DFT results

Stillinger-Weber (force field) run on SSeTe2Zn4 (space group I-42m) finished: lowest optical phonon frequency at Γ (imaginary shown as negative) = 104.0 cm-1
PBEsol run on Pt4Ag3 (space group I4/mmm) finished: lowest optical phonon frequency at Γ (imaginary shown as negative) = 38.65 cm-1
PBEsol run on AgCdCsTe2 (space group I-4m2) finished: lowest optical phonon frequency at Γ (imaginary shown as negative) = 23.41 cm-1, photon energy at which the absorption coefficient reaches 10 μm⁻¹ = 2.372 eV, spectral reflectance at 589 nm = 29.86 %, optical constant n at 589 nm = 3.372, extinction coefficient k at 589 nm = 0.337, optical constant n at 193 nm = 1.117
LDA run on PtSbSe (space group Pmn21) finished: lowest optical phonon frequency at Γ (imaginary shown as negative) = 69.20 cm-1
r²SCAN+D3(BJ) run on β-InSe, +2% strain along [0001], no Poisson relaxation finished: lowest optical phonon frequency at Γ (imaginary shown as negative) = 13.97 cm-1
PET-MAD-S 1.6 (machine-learned potential) run on Mo3Re2V2 (space group C2/m) finished: lowest optical phonon frequency at Γ (imaginary shown as negative) = 106.0 cm-1
MACE-MPA-0 (machine-learned potential) run on Nb5Ga2C3 (space group R-3m) finished: lowest optical phonon frequency at Γ (imaginary shown as negative) = 69.61 cm-1
PET-OMAD-S (machine-learned potential) run on CuRhZn4 (space group C2/m) finished: lowest optical phonon frequency at Γ (imaginary shown as negative) = 107.5 cm-1
SevenNet-0 (machine-learned potential) run on CdMg4O5 (space group I4/mmm) finished: lowest optical phonon frequency at Γ (imaginary shown as negative) = 91.24 cm-1
PBEsol run on CoMoTa (space group I4mm) finished: lowest optical phonon frequency at Γ (imaginary shown as negative) = 137.3 cm-1
MACE-MPA-0 (machine-learned potential) run on AsAu2Ca2Sb (space group P3m1) finished: lowest optical phonon frequency at Γ (imaginary shown as negative) = 42.23 cm-1
PET-OMat-S (machine-learned potential) run on Ni2RuSi5Ti2 (space group P4/mmm) finished: lowest optical phonon frequency at Γ (imaginary shown as negative) = 61.86 cm-1
PBEsol run on NbNiPt2 (space group I4/mmm) finished: lowest optical phonon frequency at Γ (imaginary shown as negative) = 121.2 cm-1
PET-OMat-S (machine-learned potential) run on NiLi6 (space group R-3m) finished: lowest optical phonon frequency at Γ (imaginary shown as negative) = 119.6 cm-1
PET-OMat-S (machine-learned potential) run on LuN3W (space group R3c) finished: lowest optical phonon frequency at Γ (imaginary shown as negative) = 112.0 cm-1
HSE06+D3(BJ) run on C8H12O4 (space group P-1), pressure: 4 GPa finished: lowest optical phonon frequency at Γ (imaginary shown as negative) = 97.30 cm-1
SevenNet-0 (machine-learned potential) run on CsNa2P (space group R3m) finished: lowest optical phonon frequency at Γ (imaginary shown as negative) = 47.37 cm-1
WC run on AgHfZn2 (space group Fm-3m) finished: lowest optical phonon frequency at Γ (imaginary shown as negative) = 113.4 cm-1, spectral reflectance at 589 nm = 47.73 %, optical constant n at 589 nm = 2.798, extinction coefficient k at 589 nm = 2.644, optical constant n at 193 nm = 1.563, extinction coefficient k at 193 nm = 2.336
PBEsol run on Ba5Sn (space group P4/mmm) finished: lowest optical phonon frequency at Γ (imaginary shown as negative) = 27.55 cm-1
rVV10 run on C16H6S6 (space group C2/c), pressure: 6 GPa finished: lowest optical phonon frequency at Γ (imaginary shown as negative) = 41.27 cm-1
PBEsol run on PuCo2 (space group Fd-3m) (remark: doubtful) finished: lowest optical phonon frequency at Γ (imaginary shown as negative) = 94.81 cm-1
MACE-MPA-0 (machine-learned potential) run on N2TeTi2 (space group P-3m1) finished: lowest optical phonon frequency at Γ (imaginary shown as negative) = 25.88 cm-1
PET-OMat-S (machine-learned potential) run on Al5PtTi4 (space group P4/m) finished: lowest optical phonon frequency at Γ (imaginary shown as negative) = 64.69 cm-1
PET-OMat-S (machine-learned potential) run on Mn5Sc4Y (space group P4/mmm) finished: lowest optical phonon frequency at Γ (imaginary shown as negative) = 55.70 cm-1
PET-OMat-S (machine-learned potential) run on N2Sc8Si3Sn (space group Amm2) finished: lowest optical phonon frequency at Γ (imaginary shown as negative) = 96.42 cm-1
MACE-MPA-0 (machine-learned potential) run on GaNbO2 (space group R-3m) finished: lowest optical phonon frequency at Γ (imaginary shown as negative) = 62.49 cm-1
SevenNet-0 (machine-learned potential) run on CCuNSe (space group P63mc) finished: lowest optical phonon frequency at Γ (imaginary shown as negative) = 20.62 cm-1
PET-MAD-S 1.6 (machine-learned potential) run on RaCaScBiO6 (space group F-43m) finished: lowest optical phonon frequency at Γ (imaginary shown as negative) = -190.5 cm-1
PBEsol run on CsCuZnSe2 (space group Cmme) finished: lowest optical phonon frequency at Γ (imaginary shown as negative) = -48.12 cm-1
bond-order (force field) run on Cd3Zn5Te8 (space group R3m) finished: lowest optical phonon frequency at Γ (imaginary shown as negative) = 19.83 cm-1
HSE06 run on TiV5 (space group Cmmm) finished: lowest optical phonon frequency at Γ (imaginary shown as negative) = 86.43 cm-1
PBEsol run on Co2SnTi (space group P4/mmm), (001) biaxial strain, ε_∥ = +1%, ε_⊥ = 0 finished: lowest optical phonon frequency at Γ (imaginary shown as negative) = 132.2 cm-1